C<sub>8</sub>H<sub>6</sub>Cl<sub>2</sub>O<sub>2</sub> (space group P-1) was studied in r2SCAN+rVV10, where its m<sub>h</sub>* (12° from a*) equals 7.5 m_e and its m<sub>h</sub>* (12° from b) equals 20 m_e.
C<sub>15</sub>H<sub>12</sub>O<sub>2</sub> (space group P2<sub>1</sub>) was studied in r2SCAN+rVV10, where its hole effective mass perpendicular to the bc plane equals 4.9 m_e, its b-axis hole effective mass equals 7.9 m_e and its m<sub>h</sub>* along c equals 34 m_e.
VScKCl<sub>6</sub> (space group P-31c) was studied in r2SCAN+U+rVV10, where its valence-band hole effective mass within the ab plane equals 41 m_e.
Within r2SCAN, PtTl<sub>2</sub>F<sub>5</sub> (space group Immm) is found to have an effective mass of holes in the a direction of 0.13 m_e.
C<sub>14</sub>H<sub>18</sub>N<sub>3</sub>OP (space group Cmc2<sub>1</sub>) was studied in r2SCAN+rVV10, where its effective mass of holes in the a direction equals 7.8 m_e, its m<sub>h</sub>* along c equals 9.7 m_e and its b-axis hole effective mass equals 20 m_e.
VCs<sub>2</sub>Br<sub>5</sub> (space group I4mm) was studied in r2SCAN+U+rVV10, where its valence-band hole effective mass within the ab plane equals 6.1 m_e and its m<sub>h</sub>* along c equals 26 m_e.
Within r2SCAN+rVV10, MnSr<sub>5</sub>S<sub>6</sub> (space group C2/m) is found to have a valence-band hole effective mass at an angle of 14° to a of 7.6 m_e, a b-axis hole effective mass of 21 m_e and an effective hole mass along a direction tilted 14° from the normal to the a–b plane of 29 m_e.
Within r2SCAN, K<sub>2</sub>RuN<sub>3</sub>O<sub>5</sub>Cl<sub>3</sub> (space group P2<sub>1</sub>/m) is found to have a b-axis hole effective mass of 5.8 m_e and an effective mass of holes in the a direction of 6.0 m_e.